Simulation summary

HfZrCN (space group I-4m2, #119), neutral N vacancy, 32-atom cell | r²SCAN+SOC | DOS within ~0.4 eV of E_F 0.243 states/eV per atom
BaMgPdZn (space group R3m, #160), Ca atom occupying a Mg lattice site, 1 in 8 | hybrid DFT (HSE06) | DOS within ~0.4 eV of E_F 0.476 states/eV per atom
RuPtO4 (space group I41md), neutral Pt vacancy, 24-atom cell | hybrid DFT (HSE06) | DOS within ~0.4 eV of E_F 0.261 states/eV per atom
Ti3Pd5 (space group P4/mmm, #123), As atom occupying a Ti lattice site (next to 10 Pd and 4 Ti), 16.7% As | DFT (LDA) | DOS within ~0.4 eV of E_F 0.790 states/eV per atom
Ge5Si5C2 (space group P1) | GFN1-xTB (tight binding) | DOS within ~0.4 eV of E_F 0.164 states/eV per atom
Ti3Pt2Ga (space group P4/mmm, #123), neutral Pt vacancy, 24-atom cell | TASK | DOS within ~0.4 eV of E_F 0.874 states/eV per atom
Ca2TiPt3Si4 (space group C222, #21), Co atom occupying a Pt lattice site (4-fold site), 1 in 9 | BEEF-vdW | DOS within ~0.4 eV of E_F 0.545 states/eV per atom
A15 Cr3Ge, Cd atom occupying a Ge lattice site, 1 in 8 | TM | DOS within ~0.4 eV of E_F 0.753 states/eV per atom